DFT results

DFT-PBE run on ordered Al0.5In0.5B3P2Sb2 (space group #8) finished: mean distance from In to its nearest neighbour = 2.354 Å, mean distance from Al to its nearest neighbour = 2.244 Å